Calculated properties

L10 MnPd / PBEsol+DMFT (remark: not the ground state) / largest local d moment surviving at long times in the paramagnet 3.986 μ_B / maximum instantaneous local moment of a d shell 4.063 μ_B
In2TeSe [Cm], +1% uniaxial strain along [010] / HISS+SOC / calculated minimum direct band gap 1.709 eV
calcium peroxide [Immm] / MS2 / calculated minimum direct band gap 3.115 eV
Ti₃GaAl₂ [Cmmm] / TM / ΔE_f -0.48 eV atom⁻¹
AuAlSSe [I2₁2₁2₁], on the lattice of AgAlSSe / DD-r2SCANH / calculated minimum direct band gap 2.152 eV
Cd₃ZnSTe₃ [P3m1] / HISS+SOC / calculated VBM–CBM gap 1.19 eV
Mg4SeTe3 [P-4m2] / DFT-LDA / ΔE_f -0.90 eV atom⁻¹
Ta₂InC [P6₃/mmc] / SevenNet-0 (machine-learned potential) / ΔE_f -0.43 eV atom⁻¹